Task: estimate the DFT-PBEsol result for Mo migration by the interstitial mechanism in monoclinic HfO2 [P21/c] (path: the lowest for long-range travel along one line, charge +2) (remark: a rival form or path lies close; not checked against measurements).
Answer: volume of migration, defined as +∂E_m/∂p 10.1 Å^3

Q: What does RPBE give for Pt migration by the vacancy mechanism in Al [Fm-3m] (path: the lowest for long-range travel, on Al's site, paired with a vacancy of Al) (remark: the same calculation in PBEsol missed its lab check)?
A: The volume of migration, defined as +∂E_m/∂p is 9.2 Å^3, the strain derivative of the migration barrier for biaxial strain in the (111) plane (tensile positive), minimum over orientations is -58 meV/%, the rate of change of the diffusion barrier with equibiaxial tensile strain in the (111) plane, highest value over orientations is -36 meV/%, the lower limit over orientations of the slope of hopping barrier versus tensile strain, uniaxial loading along [100] is -32 meV/% and the largest (most positive) strain coefficient of the migration energy among orientations, under uniaxial tension along [100] is -3 meV/%.

Q: What does DFT-PBEsol give for interstitial helium (He_i) diffusion in ordered Hf0.5Zr0.5O2 [Pc] (an ordered alloy, path: the lowest for long-range travel within one plane, charge 0) (remark: a rival form or path lies close; not checked against measurements)?
A: The volume of migration, defined as +∂E_m/∂p is -2.1 Å^3, the rate of change of the diffusion barrier with equibiaxial tensile strain in the (001) plane is 107 meV/% and the strain coefficient of the migration energy under uniaxial tension along [100] is -7 meV/%.

Q: What does hybrid DFT (HSE06) give for diffusion of the As_N-V_N complex in wurtzite gallium nitride [P63mc] (path: the lowest for long-range travel, charge +1) (remark: a rival form or path lies close; not checked against measurements)?
A: The volume of migration, defined as +∂E_m/∂p is 4.5 Å^3, the rate of change of the diffusion barrier with equibiaxial tensile strain in the (001) plane is -92 meV/%, the lower limit over orientations of the slope of hopping barrier versus tensile strain, uniaxial loading along [100] is -90 meV/% and the largest (most positive) strain coefficient of the migration energy among orientations, under uniaxial tension along [100] is 64 meV/%.